Calculated properties

Calculations on Ni3In [Pm-3m] with rev-vdW-DF2 yield a N(E) within ~0.4 eV of EF of 1.137 states/eV per atom, a spin polarisation near the Fermi level of -27.60 % and a largest atomic spin magnetic moment of 0.247 Bohr magnetons.